{"compound": "wurtzite-structure AlN with 16.7% of its cation sites occupied by Gd", "system": "(0001)-oriented film at 0% biaxial strain, single Al40Gd8N48 special quasirandom structure, lowest unconstrained polarization-switching path found for 48 formula units", "method": "r²SCAN+rVV10", "remark": "not checked against measurements", "ferroelectric switching energy barrier [meV per formula unit]": 64.3}
{"compound": "polar orthorhombic (Pca21) Hf0.5Zr0.5O2 with Si on 6.25% of the cation sites", "system": "(001) film at -3% biaxial strain, one quasi-random Hf15Zr15Si2O64 cell, lowest unconstrained path found for polarization reversal in 32 formula units", "method": "PBEsol", "remark": "not checked against measurements", "ferroelectric switching energy barrier [meV per formula unit]": 21.8}
{"compound": "polar orthorhombic (Pca21) HfO2", "system": "(101) film at -1% biaxial strain, uniform polarization reversal with the polar and spacer layers swapping roles", "method": "LDA", "remark": "not checked against measurements", "ferroelectric switching energy barrier [meV per formula unit]": 83.5, "ferroelectric polarization Ps along c, half of the total reversal 2P_s [μC cm⁻²]": 58.9}
{"compound": "HfO2:Gd (Pca2₁, 6.25% cation-site substitution, 1.56% of O sites vacant for charge balance)", "system": "zero stress, single Hf30Gd2O63 SQS, homogeneous polarization switching via the tetragonal phase", "method": "r²SCAN+rVV10", "remark": "not checked against measurements; the tetragonal structure is distorted", "ferroelectric switching energy barrier [meV per formula unit]": 69.9, "relative energy of the reversed state (initial state = 0, dopants not redistributed) [meV per formula unit]": 23.9, "ferroelectric polarization Ps along c, half of the total reversal 2P_s [μC cm⁻²]": 49.1}
{"compound": "HfO2:Mg (Pca2₁, 3.12% cation-site substitution, 1.56% of O sites vacant for charge balance)", "system": "(111)-oriented film at -1% biaxial strain, single Hf31MgO63 special quasirandom structure, lowest unconstrained polarization-switching path found for 32 formula units", "method": "PBEsol", "remark": "not checked against measurements", "ferroelectric switching energy barrier [meV per formula unit]": 27.2}
{"compound": "wurtzite Ga0.75Sc0.25N with Gd on 4.17% of the cation sites", "system": "stress-free, one quasi-random Ga34Sc12Gd2N48 cell, lowest unconstrained path found for polarization reversal in 48 formula units", "method": "PBEsol", "remark": "not checked against measurements", "ferroelectric switching energy barrier [meV per formula unit]": 80.5}
{"compound": "wurtzite Ga0.75Sc0.25N with Lu on 16.7% of the cation sites", "system": "stress-free, one quasi-random Ga28Sc12Lu8N48 cell, lowest unconstrained path found for polarization reversal in 48 formula units", "method": "r2SCAN", "remark": "not checked against measurements", "ferroelectric switching energy barrier [meV per formula unit]": 65.6}
{"compound": "polar orthorhombic (Pca21) Hf0.5Zr0.5O2", "system": "(111) film at +3% biaxial strain, one quasi-random Hf16Zr16O64 cell, uniform polarization reversal through the tetragonal structure", "method": "HSE06 on r²SCAN+rVV10 geometries", "remark": "not checked against measurements; the tetragonal structure is no minimum here, so the path may pass by others", "ferroelectric switching energy barrier [meV per formula unit]": 32.1}
{"compound": "Al,Nb-codoped polar orthorhombic HfO2 (Pca2₁) with 12.5% Al and 12.5% Nb on the cation sites", "system": "zero stress, single Hf24Al4Nb4O64 SQS, homogeneous polarization switching via the tetragonal phase", "method": "LDA", "remark": "not checked against measurements; the tetragonal structure is distorted", "ferroelectric switching energy barrier [meV per formula unit]": 33.2, "relative energy of the reversed state (initial state = 0, dopants not redistributed) [meV per formula unit]": -8.4, "ferroelectric polarization Ps along c, half of the total reversal 2P_s [μC cm⁻²]": 48.4}
{"compound": "wurtzite-structure GaN with 50% of its cation sites occupied by Sc", "system": "(0001)-oriented film at 0% biaxial strain, single Ga24Sc24N48 special quasirandom structure, lowest unconstrained polarization-switching path found for 48 formula units", "method": "LDA", "remark": "not checked against measurements", "ferroelectric switching energy barrier [meV per formula unit]": 59.2}
{"compound": "wurtzite GaN alloyed with Sc at 41.7% of cation sites, with Sc filling contiguous (0001) planes in turn", "system": "Ga28Sc20N48 cell relaxed to zero stress, spatially uniform P reversal passing through the layered hexagonal configuration", "method": "PBEsol", "remark": "not checked against measurements", "ferroelectric switching energy barrier [meV per formula unit]": 138.5, "relative energy of the reversed state (initial state = 0, dopants not redistributed) [meV per formula unit]": -1.5}
{"compound": "Hf0.5Zr0.5O2:La (Pca2₁, 6.25% cation-site substitution, 1.56% of O sites vacant for charge balance)", "system": "(001)-oriented film at -2% biaxial strain, single Hf15Zr15La2O63 special quasirandom structure, lowest unconstrained polarization-switching path found for 32 formula units", "method": "PBEsol", "remark": "not checked against measurements", "ferroelectric switching energy barrier [meV per formula unit]": 28.6}
{"compound": "Hf0.5Zr0.5O2:Mg (Pca2₁, 3.12% cation-site substitution, 1.56% of O sites vacant for charge balance)", "system": "(111) film, -2% biaxial strain, Zr16Hf15MgO63 SQS cell, homogeneous polarization switching via the tetragonal phase", "method": "HSE06 on r²SCAN+rVV10 geometries", "remark": "not checked against measurements; the tetragonal structure is distorted", "ferroelectric switching energy barrier [meV per formula unit]": 36.2}
{"compound": "ZrO2:In (Pca2₁, 6.25% cation-site substitution, 1.56% of O sites vacant for charge balance)", "system": "zero stress, single Zr30In2O63 SQS, homogeneous polarization switching via the tetragonal phase", "method": "PBEsol", "remark": "not checked against measurements", "ferroelectric switching energy barrier [meV per formula unit]": 29.9, "relative energy of the reversed state (initial state = 0, dopants not redistributed) [meV per formula unit]": 1.1, "ferroelectric polarization Ps along c, half of the total reversal 2P_s [μC cm⁻²]": 50.2}
{"compound": "polar orthorhombic (Pca21) ZrO2 with Ti on 6.25% of the cation sites", "system": "(001) film at -2% biaxial strain, one quasi-random Zr30Ti2O64 cell, lowest unconstrained path found for polarization reversal in 32 formula units", "method": "r²SCAN+rVV10", "remark": "not checked against measurements; the path passes a structure below both polar states", "ferroelectric switching energy barrier [meV per formula unit]": 26.1}
{"compound": "wurtzite GaN with Zn on 8.33% of the cation sites and Ti on 8.33% of the cation sites", "system": "stress-free, one quasi-random Ga40Zn4Ti4N48 cell, uniform polarization reversal through the layered hexagonal structure", "method": "r²SCAN+rVV10", "remark": "not checked against measurements", "ferroelectric switching energy barrier [meV per formula unit]": 373.6, "relative energy of the reversed state (initial state = 0, dopants not redistributed) [meV per formula unit]": 1.7, "ferroelectric polarization Ps along c, half of the total reversal 2P_s [μC cm⁻²]": 131.8}
{"compound": "wurtzite AlN with In on 8.33% of the cation sites", "system": "(0001) film at -3% biaxial strain, one quasi-random Al44In4N48 cell, uniform polarization reversal through the layered hexagonal structure", "method": "r²SCAN+rVV10", "remark": "not checked against measurements", "ferroelectric switching energy barrier [meV per formula unit]": 732.0, "relative energy of the reversed state (initial state = 0, dopants not redistributed) [meV per formula unit]": 0.1, "ferroelectric polarization Ps along c, half of the total reversal 2P_s [μC cm⁻²]": 147.2}
{"compound": "wurtzite-structure ZnO with 16.7% of its cation sites occupied by Sr", "system": "fully relaxed, one Zn40Sr8O48 SQS, uniform switching through the layered hexagonal (P6_3/mmc) structure", "method": "PBEsol", "remark": "not checked against measurements", "ferroelectric switching energy barrier [meV per formula unit]": 131.8, "relative energy of the reversed state (initial state = 0, dopants not redistributed) [meV per formula unit]": 5.2, "ferroelectric polarization Ps along c, half of the total reversal 2P_s [μC cm⁻²]": 76.2}
{"compound": "wurtzite-structure Al0.75Sc0.25N with 8.33% of its cation sites occupied by La", "system": "(0001)-oriented film at -3% biaxial strain, single Al32Sc12La4N48 special quasirandom structure, lowest unconstrained polarization-switching path found for 48 formula units", "method": "PBEsol", "remark": "not checked against measurements", "ferroelectric switching energy barrier [meV per formula unit]": 57.2}
{"compound": "ZrO2:Zn (Pca2₁, 9.38% cation-site substitution, 4.69% of O sites vacant for charge balance)", "system": "zero external stress, single Zr29Zn3O61 SQS cell, lowest-lying free (unconstrained) switching path found, 32-f.u. cell", "method": "PBEsol", "remark": "not checked against measurements", "ferroelectric switching energy barrier [meV per formula unit]": 47.2}
{"compound": "polar orthorhombic (Pca21) Hf0.5Zr0.5O2 with Ca on 3.12% of the cation sites and compensating vacancies on 1.56% of the O sites", "system": "stress-free, one quasi-random Zr16Hf15CaO63 cell, uniform polarization reversal with oxygen crossing the cation planes, through Pbcm", "method": "r2SCAN", "remark": "not checked against measurements", "ferroelectric switching energy barrier [meV per formula unit]": 161.6, "relative energy of the reversed state (initial state = 0, dopants not redistributed) [meV per formula unit]": 0.8, "ferroelectric polarization Ps along c, half of the total reversal 2P_s [μC cm⁻²]": 67.1}
{"compound": "polar orthorhombic (Pca21) HfO2 with Y on 12.5% of the cation sites and compensating vacancies on 3.12% of the O sites, with the dopants filling adjacent cation planes in turn, normal to the polar phase's a axis", "system": "stress-free, Hf28Y4O62 cell, uniform polarization reversal with oxygen crossing the cation planes, through Pbcm", "method": "r²SCAN+rVV10", "remark": "not checked against measurements", "ferroelectric switching energy barrier [meV per formula unit]": 172.4, "relative energy of the reversed state (initial state = 0, dopants not redistributed) [meV per formula unit]": 38.8, "ferroelectric polarization Ps along c, half of the total reversal 2P_s [μC cm⁻²]": 68.1}
{"compound": "polar orthorhombic ZrO2 with Si substituting for 6.25% of the cations", "system": "zero external stress, single Zr30Si2O64 SQS cell, lowest-lying free (unconstrained) switching path found, 32-f.u. cell", "method": "r²SCAN+rVV10", "remark": "not checked against measurements; the path passes a structure below both polar states", "ferroelectric switching energy barrier [meV per formula unit]": 4.4}
{"compound": "ZrO2:Ba (Pca2₁, 3.12% cation-site substitution, 1.56% of O sites vacant for charge balance)", "system": "Zr31BaO63 SQS (one configuration), (111) film strained biaxially by -1%, collective polarization reversal with role reversal of polar and spacer layers", "method": "LDA", "remark": "not checked against measurements", "ferroelectric switching energy barrier [meV per formula unit]": 50.3, "relative energy of the reversed state (initial state = 0, dopants not redistributed) [meV per formula unit]": 37.8, "ferroelectric polarization Ps along c, half of the total reversal 2P_s [μC cm⁻²]": 52.6}